Simulation summary

1. Ta<sub>4</sub>Rh<sub>5</sub>In in No. 123, (110) slab, 6.1 Å thick layer: DFT (r2SCAN) density of states N(E) averaged over approximately E<sub>F</sub> ± 0.2 eV 0.738 states/eV per atom
2. D022 VAl3 in I4/mmm, Mn substituting for Al (site 1 of 2), 6.67% Mn: DFT (r2SCAN) lattice constant a 3.762 Å, unit-cell edge length c 8.199 Å, mean distance between the dopant and its 12 nearest neighbours 2.736 Å, atomic volume change ΔΩ/Ω<sub>0</sub> 0.457 %
3. BaY<sub>3</sub>Ru in No. 194, (10-10) slab, 20.2 Å thick layer: HISS calculated E<sub>g</sub> 0.00 eV
4. UMn<sub>4</sub>P<sub>2</sub> in No. 136, (001) slab, 5.4 Å thick layer: PBEsol+SOC (remark: doubtful) density of states N(E) averaged over approximately E<sub>F</sub> ± 0.2 eV 1.729 states/eV per atom, largest on-site spin moment 2.399 Bohr magnetons, largest absolute orbital contribution to an atom's magnetic moment 0.858 Bohr magnetons
5. Be17Ta2 in R-3m, neutral B interstitial, 38-atom cell: DFT (r2SCAN) largest displacement of a host atom 0.321 Å
6. Ta<sub>4</sub>NbMo<sub>2</sub>C<sub>7</sub> in No. 8, Cr<sub>Mo</sub> (site 1 of 2), 1 of 6 replaced: DFT (r2SCAN) lattice constant a 10.43 Å, cell length b 3.131 Å, unit-cell edge length c 9.400 Å, mean distance between the dopant and its 6 nearest neighbours 2.170 Å, atomic volume change ΔΩ/Ω<sub>0</sub> -0.363 %
7. InGa6As4Sb3 in P1, neutral As vacancy (site 1 of 4), 28-atom cell, from the pure elements: optB88-vdW (remark: doubtful: it includes the strain energy of another functional's geometry) energy of formation 2.35 eV
8. Ag<sub>2</sub>GeS<sub>3</sub> in No. 44: hybrid DFT (HSE06) lattice constant a 3.753 Å, cell length b 11.82 Å, unit-cell edge length c 6.075 Å, crystallographic density D<sub>x</sub> 4.740 g/cm^3, mean nearest-neighbour distance 2.323 Å, minimum distance between any two atoms 2.162 Å [expt.: Ag2GeS3 (orthorhombic, Cmc21): density = 4.82 g/cm³ (experimental)]